Computed values

Compound  Space group  Method  Result
Ba4IrAuI2  P2/m  r²SCAN+rVV10  number of electrons in occupied 5p states per I atom 5.7; barycentre of the filled part of the I 5p band referenced to the Fermi energy -4.59 eV
MoHfPaO6  #163  r²SCAN+U  number of electrons in occupied 4d states per Mo atom 4.0; occupied Mo 4d band centre relative to the VBM -2.33 eV; number of electrons in occupied 2p states per O atom 4.8; occupied O 2p band centre relative to the VBM -3.11 eV
C20H39N5O7  #1  r²SCAN+rVV10  number of electrons in occupied 2p states per C atom 2.8; occupied C 2p band centre relative to the VBM -5.10 eV; number of electrons in occupied 1s states per H atom 0.6; occupied H 1s band centre relative to the VBM -5.18 eV; number of electrons in occupied 2p states per O atom 4.7; occupied O 2p band centre relative to the VBM -2.95 eV
Y4SiTe2S  #10  r²SCAN+rVV10  number of electrons in occupied 4d states per Y atom 2.1; barycentre of the filled part of the Y 4d band referenced to the Fermi energy -3.20 eV; number of electrons in occupied 3p states per Si atom 3.2; barycentre of the filled part of the Si 3p band referenced to the Fermi energy -2.06 eV; number of electrons in occupied 5s states per Te atom 1.6; barycentre of the filled part of the Te 5s band referenced to the Fermi energy -12.37 eV
ULiSb2S6  #14  r²SCAN+rVV10  number of electrons in occupied 3p states per S atom 4.5; occupied S 3p band centre relative to the VBM -2.21 eV
BiMo2O10  #11  r²SCAN+rVV10  number of electrons in occupied 2p states per O atom 4.5; occupied O 2p band centre relative to the VBM -3.53 eV
Na4AgVCl8  Cmmm  r²SCAN+U+rVV10  number of electrons in occupied 4d states per Ag atom 9.9; occupied Ag 4d band centre relative to the VBM -1.82 eV; number of electrons in occupied 3d states per V atom 3.4; occupied V 3d band centre relative to the VBM -2.17 eV; number of electrons in occupied 3p states per Cl atom 5.6; occupied Cl 3p band centre relative to the VBM -2.77 eV
TaHfSr2O6  #225  DFT (r2SCAN)  number of electrons in occupied 5d states per Hf atom 2.0; barycentre of the filled part of the Hf 5d band referenced to the Fermi energy -6.84 eV; number of electrons in occupied 5d states per Ta atom 2.7; barycentre of the filled part of the Ta 5d band referenced to the Fermi energy -6.79 eV; number of electrons in occupied 2p states per O atom 5.1; barycentre of the filled part of the O 2p band referenced to the Fermi energy -6.65 eV
GaIn2Rh2  #71  DFT (r2SCAN)  number of electrons in occupied 4s states per Ga atom 1.1; barycentre of the filled part of the Ga 4s band referenced to the Fermi energy -6.86 eV; number of electrons in occupied 4p states per Ga atom 1.9; barycentre of the filled part of the Ga 4p band referenced to the Fermi energy -4.32 eV
IrRu5Sc6  #71  DFT (r2SCAN)  number of electrons in occupied 3d states per Sc atom 1.8; barycentre of the filled part of the Sc 3d band referenced to the Fermi energy -1.91 eV; number of electrons in occupied 4d states per Ru atom 7.6; barycentre of the filled part of the Ru 4d band referenced to the Fermi energy -1.65 eV; number of electrons in occupied 5d states per Ir atom 8.1; barycentre of the filled part of the Ir 5d band referenced to the Fermi energy -2.57 eV
NH4PbCl3  #146  DFT (r2SCAN)  number of electrons in occupied 6p states per Pb atom 1.0; occupied Pb 6p band centre relative to the VBM -3.09 eV; number of electrons in occupied 3p states per Cl atom 5.6; occupied Cl 3p band centre relative to the VBM -2.15 eV
CoGeRuO6  #163  r²SCAN+U  number of electrons in occupied 4d states per Ru atom 5.5; barycentre of the filled part of the Ru 4d band referenced to the Fermi energy -4.52 eV; number of electrons in occupied 2p states per O atom 4.9; barycentre of the filled part of the O 2p band referenced to the Fermi energy -3.50 eV
C10H18N2O8Zn  P21/c  r²SCAN+rVV10  number of electrons in occupied 2p states per N atom 2.9; occupied N 2p band centre relative to the VBM -5.16 eV; number of electrons in occupied 1s states per H atom 0.6; occupied H 1s band centre relative to the VBM -6.29 eV; number of electrons in occupied 3d states per Zn atom 10; occupied Zn 3d band centre relative to the VBM -4.69 eV
Pa2CeNa3Se6  #12  r²SCAN+rVV10  number of electrons in occupied 5d states per Ce atom 1.8; number of electrons in occupied 4f states per Ce atom 1.2; barycentre of the filled part of the Ce 4f band referenced to the Fermi energy -0.72 eV; number of electrons in occupied 6d states per Pa atom 2.4; number of electrons in occupied 5f states per Pa atom 1.9; barycentre of the filled part of the Pa 5f band referenced to the Fermi energy -1.02 eV
Sn4RhY2  #38  DFT (r2SCAN)  number of electrons in occupied 4d states per Y atom 2.1; barycentre of the filled part of the Y 4d band referenced to the Fermi energy -2.24 eV; number of electrons in occupied 4d states per Rh atom 8.5; barycentre of the filled part of the Rh 4d band referenced to the Fermi energy -2.79 eV; number of electrons in occupied 5s states per Sn atom 1.4; barycentre of the filled part of the Sn 5s band referenced to the Fermi energy -7.70 eV
PtNi2Cr  #119  DFT (r2SCAN)  number of electrons in occupied 3d states per Cr atom 5.0; barycentre of the filled part of the Cr 3d band referenced to the Fermi energy -2.25 eV; number of electrons in occupied 3d states per Ni atom 8.8; barycentre of the filled part of the Ni 3d band referenced to the Fermi energy -1.85 eV; number of electrons in occupied 5d states per Pt atom 8.9; barycentre of the filled part of the Pt 5d band referenced to the Fermi energy -4.18 eV
Ta2Bi2SrO9  #41  DFT (r2SCAN)  number of electrons in occupied 6s states per Bi atom 1.7; occupied Bi 6s band centre relative to the VBM -7.93 eV; number of electrons in occupied 6p states per Bi atom 1.3; occupied Bi 6p band centre relative to the VBM -3.18 eV; number of electrons in occupied 5d states per Ta atom 2.3; occupied Ta 5d band centre relative to the VBM -3.79 eV
ZrCu4Zn4  I4/mmm  DFT (r2SCAN)  number of electrons in occupied 4d states per Zr atom 3.6; barycentre of the filled part of the Zr 4d band referenced to the Fermi energy -2.21 eV; number of electrons in occupied 3d states per Cu atom 9.7; barycentre of the filled part of the Cu 3d band referenced to the Fermi energy -3.24 eV; number of electrons in occupied 3d states per Zn atom 10; barycentre of the filled part of the Zn 3d band referenced to the Fermi energy -7.60 eV
Rh2CoTe4  #12  DFT (r2SCAN)  number of electrons in occupied 5p states per Te atom 4.2; barycentre of the filled part of the Te 5p band referenced to the Fermi energy -3.88 eV
PdYBaTe3  #63  r²SCAN+rVV10  number of electrons in occupied 5p states per Ba atom 6.0; barycentre of the filled part of the Ba 5p band referenced to the Fermi energy -13.39 eV; number of electrons in occupied 4d states per Y atom 2.0; number of electrons in occupied 4d states per Pd atom 9.4; barycentre of the filled part of the Pd 4d band referenced to the Fermi energy -2.36 eV; number of electrons in occupied 5s states per Te atom 1.8
Ga2Fe2S5  #194  r²SCAN+rVV10  number of electrons in occupied 3d states per Fe atom 6.4; barycentre of the filled part of the Fe 3d band referenced to the Fermi energy -3.56 eV; number of electrons in occupied 4s states per Ga atom 1.0; barycentre of the filled part of the Ga 4s band referenced to the Fermi energy -9.44 eV; number of electrons in occupied 4p states per Ga atom 1.6; number of electrons in occupied 3p states per S atom 4.7
Tl2Se3O9  #14  r²SCAN+rVV10  number of electrons in occupied 6s states per Tl atom 0.8; occupied Tl 6s band centre relative to the VBM -5.31 eV; number of electrons in occupied 6p states per Tl atom 0.8; occupied Tl 6p band centre relative to the VBM -3.45 eV; number of electrons in occupied 4p states per Se atom 2.1; occupied Se 4p band centre relative to the VBM -4.36 eV
KNiIrBr6  P312  r²SCAN+U+rVV10  number of electrons in occupied 3p states per K atom 6.0; occupied K 3p band centre relative to the VBM -13.07 eV; number of electrons in occupied 3d states per Ni atom 8.3; occupied Ni 3d band centre relative to the VBM -4.01 eV; number of electrons in occupied 5d states per Ir atom 7.6; occupied Ir 5d band centre relative to the VBM -2.08 eV
GaPt4Ti5  #123  DFT (r2SCAN)  number of electrons in occupied 4p states per Ga atom 2.5; barycentre of the filled part of the Ga 4p band referenced to the Fermi energy -3.31 eV
Au4Cu4Ge  #139  DFT (r2SCAN)  number of electrons in occupied 3d states per Cu atom 9.8; barycentre of the filled part of the Cu 3d band referenced to the Fermi energy -2.59 eV; number of electrons in occupied 5d states per Au atom 9.7; barycentre of the filled part of the Au 5d band referenced to the Fermi energy -4.92 eV; number of electrons in occupied 4s states per Ge atom 1.7; barycentre of the filled part of the Ge 4s band referenced to the Fermi energy -8.48 eV
TaBa2N3  #63  DFT (r2SCAN)  number of electrons in occupied 5p states per Ba atom 5.9; occupied Ba 5p band centre relative to the VBM -12.15 eV; number of electrons in occupied 5d states per Ta atom 3.1; occupied Ta 5d band centre relative to the VBM -2.77 eV; number of electrons in occupied 2p states per N atom 4.4; occupied N 2p band centre relative to the VBM -1.70 eV
CsAlVF6  Imma  r²SCAN+U  number of electrons in occupied 5p states per Cs atom 6.0; occupied Cs 5p band centre relative to the VBM -9.55 eV; number of electrons in occupied 3p states per Al atom 0.5; occupied Al 3p band centre relative to the VBM -8.73 eV; number of electrons in occupied 3d states per V atom 3.4; occupied V 3d band centre relative to the VBM -0.97 eV
Ba2ZnHfTe5  Cmc21  r²SCAN+rVV10  number of electrons in occupied 5p states per Ba atom 6.0; occupied Ba 5p band centre relative to the VBM -13.15 eV; number of electrons in occupied 3d states per Zn atom 10; occupied Zn 3d band centre relative to the VBM -6.86 eV; number of electrons in occupied 5d states per Hf atom 2.7; number of electrons in occupied 5s states per Te atom 1.8
Sn4Rh5Ba2  #69  DFT (r2SCAN)  number of electrons in occupied 5p states per Sn atom 2.7; barycentre of the filled part of the Sn 5p band referenced to the Fermi energy -3.17 eV
C14H8Cl2F4Hg2O2  #9  r²SCAN+rVV10  number of electrons in occupied 5d states per Hg atom 9.8; occupied Hg 5d band centre relative to the VBM -5.68 eV; number of electrons in occupied 1s states per H atom 0.7; occupied H 1s band centre relative to the VBM -4.95 eV; number of electrons in occupied 2p states per C atom 2.7; occupied C 2p band centre relative to the VBM -4.54 eV
TiThSi3  #194  DFT (r2SCAN)  number of electrons in occupied 6d states per Th atom 2.8; barycentre of the filled part of the Th 6d band referenced to the Fermi energy -3.75 eV; number of electrons in occupied 5f states per Th atom 0.7; barycentre of the filled part of the Th 5f band referenced to the Fermi energy -1.67 eV; number of electrons in occupied 3d states per Ti atom 3.1; barycentre of the filled part of the Ti 3d band referenced to the Fermi energy -1.90 eV
AgGa3Al  P63mc  DFT (r2SCAN)  number of electrons in occupied 3p states per Al atom 1.9; barycentre of the filled part of the Al 3p band referenced to the Fermi energy -4.82 eV